{"compound": "triclinic Ti7VC16O48", "space_group": "P-1", "system": "(10-1)-oriented surface", "method": "r2SCAN", "surface energy σ [J m-2]": 0.69}
{"compound": "monoclinic Mo9O26", "space_group": "P2/c", "system": "(102)-oriented surface", "method": "r2SCAN", "remark": "perhaps lowered by a distortion", "surface energy σ [J m-2]": 0.77}
{"compound": "tetragonal Nb2TiN", "space_group": "P4/nmm", "system": "(001)-oriented surface", "method": "r2SCAN", "surface energy σ [J m-2]": 1.95}
{"compound": "tetragonal Ga2Sc4O", "space_group": "I4/mmm", "system": "(001)-oriented surface", "method": "r2SCAN+rVV10", "surface energy σ [J m-2]": 1.12}
{"compound": "monoclinic FeZn8Mg18O27", "space_group": "C2/m", "system": "(100)-oriented surface", "method": "r2SCAN", "surface energy σ [J m-2]": 1.01}
{"compound": "Ti3Ni4Si4", "space_group": "Immm", "system": "(110) surface, no spin", "method": "r2SCAN", "surface energy σ [J m-2]": 2.41}
{"compound": "hexagonal Ag3Pd2Sr", "space_group": "P6/mmm", "system": "(11-22)-oriented surface", "method": "r2SCAN", "surface energy σ [J m-2]": 1.12}
{"compound": "tetragonal Th2Ge", "space_group": "I4/mcm", "system": "(101)-oriented surface", "method": "r2SCAN", "surface energy σ [J m-2]": 1.36}
{"compound": "B2 CdCa", "system": "(210)-oriented surface", "method": "r2SCAN", "surface energy σ [J m-2]": 0.81}
{"compound": "tetragonal ordered SrTe0.5S0.5", "space_group": "P4/mmm", "system": "(110)-oriented surface", "method": "r2SCAN+rVV10", "surface energy σ [J m-2]": 0.39}
{"compound": "hexagonal AlIr3Pr2", "space_group": "P6_3/mmc", "system": "(0001)-oriented surface", "method": "PBEsol", "surface energy σ [J m-2]": 1.73}
{"compound": "orthorhombic RhYO3", "space_group": "Pnma", "system": "(101)-oriented surface", "method": "r2SCAN+rVV10", "remark": "may be polar", "surface energy σ [J m-2]": 2.26}